| Formula | Symmetry | System | Functional | Remark | Result |
|---|---|---|---|---|---|
| stannite Cu<sub>2</sub>CdSnSe<sub>4</sub> | - | platinum incorporated on the copper sublattice, site fraction 1/8 | r2SCAN | - | a 5.841 Å; length of lattice vector c 11.61 Å; mean dopant–neighbour distance over the 4 closest atoms 2.478 Å; volumetric strain based on volume per atom 0.777 % |
| Ru<sub>2</sub>IrCo | P-6m2, no. 187 | - | HSEsol | - | net magnetic moment μ 0.6 μB/atom |
| Li<sub>4</sub>Ba<sub>3</sub>Bi<sub>4</sub> | C2/m, no. 12 | - | HSE06 | - | N(E) within ~0.4 eV of E<sub>F</sub> 0.115 states/eV per atom |
| (1 0 0)-oriented BaPd<sub>2</sub>Ag<sub>4</sub> surface | I4/mmm, no. 139 | 3.5 Å thin film | HSE06 | - | N(E) within ~0.2 eV of E<sub>F</sub> 0.459 states/eV per atom |
| TaWSi | - | thin (010)-oriented layer, approximately 9 Å in thickness, {100}-oriented in the parent tetragonal frame, molybdenum in place of the outermost tantalum | PBEsol | - | WF 4.2 eV |
| Sc4O | Pm-3m | neutral Sc vacancy (12-fold site), 35-atom cell | r2SCAN | - | N(E) within ~0.4 eV of E<sub>F</sub> 1.298 states/eV per atom |
| Ti<sub>2</sub>AgCuAl<sub>2</sub> | Amm2, no. 38 | neutral silver vacancy (12-fold site), 36-atom supercell, referenced to the pure elements | r2SCAN+D3(BJ) | doubtful: it includes the strain energy of another functional's geometry | formation enthalpy 1.4 eV |
| (0 1 0)-oriented PtNiZn<sub>3</sub> surface | C2/c, no. 15 | 13.6 Å thin film | r2SCAN+rVV10 | - | WF 3.9 eV |